According to r2SCAN+D3(BJ)-ATM, CsK4CuO2Se in P4/mmm (-1.5% uniaxial strain along [001]) (remark: without LO-TO splitting) has a highest Γ-point phonon frequency of 658 cm-1.
At the PET-OMAD-S (machine-learned potential) level, Ba2CaS3 in P-3m1 (remark: without LO-TO splitting) shows a highest Γ-point phonon frequency of 268 cm-1.
According to DFT-HSE06, Rb4ZnP2 in R-3m (remark: without LO-TO splitting) has a highest Γ-point phonon frequency of 405 cm-1.
At the PET-OMAD-S (machine-learned potential) level, KNaAg2Se2 in P-3m1 (remark: without LO-TO splitting) shows a highest Γ-point phonon frequency of 176 cm-1.
According to SOGGA, AlZrZn2 in P4/mmm (remark: without LO-TO splitting) has a highest Γ-point phonon frequency of 261 cm-1.
At the PET-MAD-S 1.6 (machine-learned potential) level, TiNb2Mo3 in Amm2 (remark: without LO-TO splitting) shows a highest Γ-point phonon frequency of 248 cm-1.
According to DFT-PBEsol, Pb2Sn2HgS5 in Cm (remark: without LO-TO splitting) has a highest Γ-point phonon frequency of 310 cm-1.
According to PET-OMat-S (machine-learned potential), Cd2Ni3Si in R-3m (remark: without LO-TO splitting) has a highest Γ-point phonon frequency of 373 cm-1.
At the DFT (LDA) level, hexagonal close-packed Al (-1.6% uniaxial strain along [0001]) (remark: without LO-TO splitting) shows a highest Γ-point phonon frequency of 336 cm-1.
According to DFT-PBEsol, MgZnO2 in I41/amd (-2.4% uniaxial strain along [001]) (remark: without LO-TO splitting) has a highest Γ-point phonon frequency of 540 cm-1.
According to DFT-PBEsol, Ga3Al2N4P in Cm (+2% biaxial strain in the (010) plane, other dimensions held) (remark: without LO-TO splitting) has a highest Γ-point phonon frequency of 638 cm-1.
At the DFT (LDA) level, Pb2CdSnSe4 in P2/m (remark: without LO-TO splitting) shows a highest Γ-point phonon frequency of 151 cm-1.
At the PET-OMAD-S (machine-learned potential) level, Al5As2Sb3 in R-3m (-2% biaxial strain in the (11-20) plane) (remark: without LO-TO splitting) shows a highest Γ-point phonon frequency of 286 cm-1.
According to HSE06+D3, γ-GaSe in R3m (+1.5% shear strain between [11-20] and [1-100]) (remark: without LO-TO splitting) has a highest Γ-point phonon frequency of 312 cm-1. Experiment gives unstrained GaSe (γ, R3m) a highest zone-centre phonon of 307.4 cm⁻¹ (single crystal, 298 K, A1 mode, Raman scattering).
At the SevenNet-0 (machine-learned potential) level, Nb2CuC in R-3m (on the lattice of Nb2AuC) (remark: without LO-TO splitting) shows a highest Γ-point phonon frequency of 502 cm-1.
At the DFT-PBEsol level, Mg2Ge2PBi3 in C2 (remark: without LO-TO splitting) shows a highest Γ-point phonon frequency of 349 cm-1.
According to DFT-PBEsol, Sn4S7Te in R3m (remark: without LO-TO splitting) has a highest Γ-point phonon frequency of 303 cm-1.
At the DFT-PBEsol level, MgTiRhAl in F-43m (remark: without LO-TO splitting) shows a highest Γ-point phonon frequency of 367 cm-1.
At the DFT-r2SCAN level, Y2ZrN3 in P-3m1 (at 12 GPa) (remark: without LO-TO splitting) shows a highest Γ-point phonon frequency of 546 cm-1.
At the rVV10 level, HfS3 in P21/m (+3% uniaxial strain along [100]) (remark: without LO-TO splitting) shows a highest Γ-point phonon frequency of 493 cm-1. In the lab, unstrained HfS3 (P21/m) shows a highest zone-centre phonon of 524 cm⁻¹ (298 K, Ag mode, Raman).
According to PET-OMAD-S (machine-learned potential), Mg2Ta2O7 in C2/m (remark: without LO-TO splitting) has a highest Γ-point phonon frequency of 945 cm-1.
At the DFT-PBEsol level, Ag2GeS2Te in Cmc21 (remark: without LO-TO splitting) shows a highest Γ-point phonon frequency of 384 cm-1.
At the DFT-PBEsol level, PdCuSi2 in P4/mmm (remark: without LO-TO splitting) shows a highest Γ-point phonon frequency of 251 cm-1.
According to r2SCAN+D3(BJ), YFCl2 in P63/mmc (remark: without LO-TO splitting) has a highest Γ-point phonon frequency of 398 cm-1.